[r2SCAN+SOC] Pt2Ti2Ca (No. 139): formation energy from the elements = -0.90 eV per atom
[MS-PBEl] AuAgPd2Sc2 (No. 38): formation energy from the elements = -0.76 eV per atom
[HSE] Al2MnSi (No. 194): formation energy from the elements = 0.15 eV per atom
[HSE] Mn3PtB2 (No. 42): formation energy from the elements = -0.13 eV per atom
[GGA-PBEsol] PtTi2 (No. 139): formation energy from the elements = -0.72 eV per atom
[PET-MAD-S 1.6 (machine-learned potential)] SnIn2Te5 (No. 1): formation energy from the elements = -0.29 eV per atom
[PET-OMat-S (machine-learned potential)] Sn4AuAgCa6 (No. 139): formation energy from the elements = -0.61 eV per atom
[HSE] Ga2InBAs3P (No. 8): formation energy from the elements = -0.19 eV per atom
[GGA-PBEsol] La3As2Te (Immm): formation energy from the elements = -1.60 eV per atom
[r2SCAN+D3(BJ)+SOC] ordered WSe1.25S0.25Te0.5 (No. 1) (remark: doubtful: it includes the strain energy of another functional's geometry): formation energy from the elements = -0.48 eV per atom
[HSE] AlTaO4 (Cmmm) (remark: doubtful: it includes the strain energy of another functional's geometry): formation energy from the elements = -3.02 eV per atom
[r²SCAN] CO2 (Ibam): formation energy from the elements = -0.76 eV per atom
[r²SCAN] TaIr (Cmcm): formation energy from the elements = -0.65 eV per atom
[GGA-PBEsol] Zr2Hf2CN3 (No. 47): formation energy from the elements = -1.75 eV per atom
[GGA-PBEsol] Na2In3Br4Cl (C2/m): formation energy from the elements = -1.09 eV per atom
[r²SCAN] Mn2CaSi2N (No. 139) (remark: not the ground state): formation energy from the elements = -0.55 eV per atom
[WC] double perovskite YBa2SbO6 (No. 225): formation energy from the elements = -2.82 eV per atom
[DFT-LDA] Al2GaInN3As (No. 6): formation energy from the elements = -0.57 eV per atom
[rMS-RPBEl] GaAl3PBi3 (No. 8): formation energy from the elements = -0.03 eV per atom
[SCAN+rVV10] PbSnS2 (Amm2): formation energy from the elements = -0.55 eV per atom
[SCAN] PdTi2Sb3 (No. 115): formation energy from the elements = -0.46 eV per atom
[r²SCAN] MgN6 (No. 70): formation energy from the elements = 0.09 eV per atom
[MACE-MPA-0 (machine-learned potential)] Rh2Ti5Ta (No. 115): formation energy from the elements = -0.41 eV per atom
[RPA@r2SCAN] InVO2 (No. 166) (remark: doubtful: the cells may be in different spin or electronic states, so their differences needn't come from the stated change): formation energy from the elements = -1.86 eV per atom